Calculated properties

orthorhombic indium gallium phosphide (In2GaP3) (Imm2, no. 44) (ε_[001] = -0.8%, uniaxial) was studied in PBEsol, where its atomic volume equals 23.4 Å3/atom.
monoclinic cadmium lead telluride (Cd5Pb3Te8) (Cm, no. 8) was studied in SCAN (remark: doubtful: it includes the strain energy of another functional's geometry), where its E_form equals -0.36 eV atom⁻¹.
tetragonal yttrium aluminum gallium nitride (YAlGa2N4) (I-4, no. 82) (ε_[001] = +0.8%, uniaxial) was studied in HSE06@PBE, where its computed band gap equals 3.21 eV.
Within PBEsol, monoclinic zirconium tantalum niobium nitride (ZrTaNb5N7) (Cm, no. 8) is found to have a density of 9.249 g/cm³, a mean nearest-neighbour distance of 2.164 angstrom, an a-axis length of 13.56 angstrom, a lattice constant b of 3.106 angstrom, a unit-cell edge length c of 7.690 angstrom and a conventional-cell β of 112.2 °.
A sheet of Re2SSe3 was studied in PBEsol (remark: doubtful), where its work function Φ equals 4.16 eV.
Within PBEsol, hexagonal CsSr2AsCl2 (P-6m2, no. 187) ([0001], [1-100] shear strain component = +2.25%) is found to have a min. optical phonon freq. at Γ (imag. as negative) of 32.85 cm^-1.
Within GFN1-xTB (tight binding), wurtzite AlAs (P63mc) (+3% biaxial strain in the (0001) plane, other dimensions held) is found to have a strain energy per atom of 17.77 meV/atom and an avg. in-plane stress (+ = tension) of 4.047 GPa.
ZrNi4Zn (F-43m) (+1.6% uniaxial strain along [001], other dimensions held) was studied in PBEsol, where its density of states N(E) averaged over approximately EF ± 0.2 eV equals 0.630 states/eV per atom, its strain energy per atom equals 2.230 meV/atom and its axial stress under uniaxial loading (tensile positive) equals 4.189 GPa.
Within rev-vdW-DF2, Pb5C3Ge2 (P3m1) (at 3 GPa) is found to have a density of states N(E) averaged over approximately EF ± 0.2 eV of 0.291 states/eV per atom.
Within LAK, orthorhombic ordered W0.25Mo0.75N (Pmm2, no. 25) (remark: doubtful: it includes the strain energy of another functional's geometry) is found to have a configurational energy (Fmm2 ordering taken as zero) of -2.300 meV/atom.
monoclinic Ti-Ta-W compound TiTa2W3 (P2/m, no. 10) (+2.4% biaxial (100) strain at constant perpendicular cell length) was studied in LDA, where its density of states N(E) averaged over approximately EF ± 0.2 eV equals 1.067 states/eV per atom.
Within LDA, rhombohedral aluminum gallium oxide (AlGaO3) (R-3, no. 148) (+3% biaxial (0001) strain at constant perpendicular cell length) is found to have an average electron effective mass of 0.29 m_e.
orthorhombic SrCaZrMnO6 (Pmmm, no. 47) was studied in MACE-MPA-0 (machine-learned potential) (remark: without LO-TO splitting), where its highest optical phonon frequency at Γ equals 777 cm^-1.
Gd5Pd2Cd (I4/mcm) was studied in PBE+U, where its atomic volume equals 27.2 Å3/atom.
hexagonal copper zinc germanide (Cu6ZnGe) (P-6m2, no. 187) (+0.8% (0001) biaxial strain) was studied in PBE, where its density of states N(E) averaged over approximately EF ± 0.2 eV equals 0.312 states/eV per atom.
Within PBE, tetragonal lithium indium iron oxide (Li2InFeO4) (I-4m2, no. 119) is found to have a net spin moment of 0.51 μ_B/atom.
Within PBE+D3(BJ), ZrSSe (P3m1) is found to have an atomic volume of 23.1 Å3/atom.
Within LDA, Ag3SBr (R32) (remark: doubtful: the gap is so narrow that the bands may be crossed or inverted) is found to have a computed minimum vertical band gap of 0.668 eV.
rhombohedral molybdenum chromium nitride (Mo2CrN3) (R-3c, no. 167) was studied in MACE-MPA-0 (machine-learned potential), where its E_form equals -0.39 eV atom⁻¹.
tetragonal La3Si2N3O4 (I-4m2, no. 119) was studied in PBE, where its density equals 6.657 g/cm³, its mean nearest-neighbour distance equals 2.105 angstrom, its a-axis length equals 3.684 angstrom, its unit-cell edge length c equals 21.28 angstrom and its mean bond length between the Si site and its 5 nearest neighbours equals 1.843 angstrom.
monoclinic Ag-Cu-Sn compound Ag5CuSn2 (P2_1/m, no. 11) (ε_[001] = -1.2%, uniaxial) was studied in r²SCAN, where its density of states N(E) averaged over approximately EF ± 0.4 eV equals 0.240 states/eV per atom.
4H-germanium (+2.25% (10-10) biaxial strain) was studied in PBEsol, where its computed band gap equals 0.00 eV.
monoclinic titanium nickel silicide (Ti3NiSi4) (Pm, no. 6) (+2.25% (001) biaxial strain) was studied in PBEsol, where its atomic volume equals 13.8 Å3/atom.
orthorhombic barium silicide (Ba2Si3) (Imm2, no. 44) was studied in MACE-MPA-0 (machine-learned potential), where its atomic volume equals 30.3 Å3/atom.